{"compound": "o-HfO2", "space_group": "No. 29", "system": "W on the Hf site, M_tot = 2 μ_B at q = 0, M_tot = 3 μ_B at q = -1", "method": "hybrid DFT (HSE06)", "remark": "such values missed their lab check", "Franck–Condon energy EFC in final charge state 0, from the ground-state geometry of initial charge state -1 [eV]": 1.44, "dimensionless Huang–Rhys coupling constant S for the defect relaxing in charge state 0 from its charge -1 geometry": 46, "effective phonon energy ħΩ in charge state 0, along the 0/-1 configuration coordinate [meV]": 27, "Franck–Condon energy EFC in final charge state -1, from the ground-state geometry of initial charge state 0 [eV]": 1.34, "dimensionless Huang–Rhys coupling constant S for the defect relaxing in charge state -1 from its charge 0 geometry": 52, "effective phonon energy ħΩ in charge state -1, along the 0/-1 configuration coordinate [meV]": 22}
{"compound": "α-cristobalite SiO2(101) with 4.9 F per nm²", "system": "N atom (in C2H6N; bonded to 2 C, and to Si of the surface) of reacted ZrCp(NMe2)3 (split into C9H17FN2Zr (with F from the slab, with no bond to the surface) and C2H6N (on Si)), coverage 0.61 per nm²", "method": "r2SCAN on r2SCAN+rVV10 geometries", "remark": "other products may be lower", "atoms-in-molecules (AIM) charge on N in the ground state [e]": -1.59, "Q_Bader of N (final state, incl. core-hole charge) [e]": -1.35, "change in adsorbate Bader electron population from the ground state to the core-hole state (overestimates electron transfer)": 0.16}